Calculated properties

At the GGA-PBEsol level, GeSi3O8 (space group Immm) (at 2 GPa) shows a lattice constant a of 5.456 Å, a lattice constant b of 5.974 Å, a lattice constant c of 6.021 Å, a density of 4.821 g/cm³, a mean distance to the nearest neighbour of 1.776 Å and a shortest distance from O to its first shell of neighbours of 1.760 Å. According to GGA-PBE, η2-CuAl ((100) biaxial strain, ε = +1.2%) has a lattice constant a of 12.10 Å, a lattice constant b of 4.151 Å, a lattice constant c of 7.010 Å, a density of 5.234 g/cm³, a mean distance to the nearest neighbour of 2.484 Å and a shortest distance from Al to its first shell of neighbours of 2.402 Å. In experiments on unstrained CuAl (η, C2/m), the density is 5.31 g/cm³.